First-principles data

Rb2Se2 (P-62m) was studied in HSEsol, where its calculated E_g (direct) equals 2.21 eV, its mass density equals 3.66 g/cm3 and its decomposition energy (negative if stable) equals -41 meV/atom.